[r²SCAN] CsCl-type VFe (111), outermost layer Fe, subsurface V: workfunction = 4.02 eV
[r²SCAN] wurtzite GaN (P63mc), Al on Ga's site next to Zn on Ga's site: Eb ((Al_Ga–Zn_Ga)^0 formed from Al_Ga^0 + Zn_Ga^0, positive = bound) = 0.00 eV, Eb ((Al_Ga–Zn_Ga)^- formed from Al_Ga^0 + Zn_Ga^-, positive = bound) = 0.03 eV
[HSE06] chalcopyrite In0.5Ga0.5P, tin replacing indium (SnIn) (remark: further charges may be stable): (+/0) CTL above the VBM = 1.95 eV, (+/0) CTL below the CBM = 0.01 eV
[r²SCAN+rVV10] MnF5 (P21, No. 4): theoretical energy band gap = 0.37 eV